DFT results

At the RPBE//rev-vdW-DF2 level, CH2OH on Cp-precovered Mo(110) (2.3 Cp/nm²) (1.75 nm² cell) (remark: the same calculation in rev-vdW-DF2 missed its lab check on clean surfaces; the clean surface's cell may differ in width) shows an adsorption energy relative to that on the clean surface (positive = destabilized) of 0.46 eV.

According to rev-vdW-DF2, H2 adsorbed on the Ru(10-15) surface with 2.4 preadsorbed EtCp ligands per nm² (1.69 nm² cell) (remark: this method missed its lab check on clean surfaces; it may split as it lands; the clean surface's cell may differ in width) has an adsorption energy relative to that on the clean surface (positive = destabilized) of 0.33 eV.